We ran HSE06 on a La_Ba center in SrBa3As in R-3m, rhombohedral (1 in 21) and found that its density of electronic states g(E) within roughly 0.4 eV on either side of the Fermi level is 0.882 states/eV per atom.